BiTiO3 (P4mm) by r2SCAN+rVV10 → density of states within about 0.2 eV of the Fermi energy 0.329 states/eV per atom, spin polarisation near the Fermi level 55.41 %, largest on-site spin moment 0.540 μB
Co6Cu (R-3m) by r2SCAN+rVV10 → density of states within about 0.2 eV of the Fermi energy 0.653 states/eV per atom, spin polarisation near the Fermi level -61.24 %, largest on-site spin moment 1.923 μB
rock-salt scandium arsenide (Fm-3m) by GGA-PBE → density of states within about 0.2 eV of the Fermi energy 0.136 states/eV per atom, G_Hill 54.21 GPa, VRH Young's modulus 134.4 GPa, C11 192.3 GPa, C12 32.62 GPa, C44 41.65 GPa
γ-TiCu (P4/nmm) by GGA-PBEsol → density of states within about 0.2 eV of the Fermi energy 0.625 states/eV per atom, Fermi-surface average of vF 3.766 10⁵ m/s
NbIrAl2 (I-4m2) by GGA-PBEsol → density of states within about 0.2 eV of the Fermi energy 0.647 states/eV per atom, Fermi-surface average of vF 3.249 10⁵ m/s
HgGeSe3, sheet by LDA → density of states within about 0.2 eV of the Fermi energy 0.517 states/eV per atom
CoCuSi4 (R-3m) by GGA-PBEsol → density of states within about 0.2 eV of the Fermi energy 0.274 states/eV per atom
Os4CdB4Pb (Cmmm) by r²SCAN → density of states within about 0.2 eV of the Fermi energy 0.496 states/eV per atom
ordered Ta0.5Nb1.5CN (Pmm2), +1% biaxial strain in the (001) plane by LAK → density of states within about 0.2 eV of the Fermi energy 0.546 states/eV per atom
ZrTaAlC (P-3m1), on the lattice of TiTaAlC by r²SCAN → density of states within about 0.2 eV of the Fermi energy 0.324 states/eV per atom
MoNiSi (F-43m) by r²SCAN → density of states within about 0.2 eV of the Fermi energy 0.444 states/eV per atom, Fermi-surface average of vF 1.840 10⁵ m/s, spin polarisation near the Fermi level 33.74 %, largest on-site spin moment 1.321 μB
LaGdCuO4 (I4mm), +0.75% biaxial strain in the (001) plane by GGA-PBE (remark: doubtful) → density of states within about 0.2 eV of the Fermi energy 0.126 states/eV per atom, spin polarisation near the Fermi level 12.82 %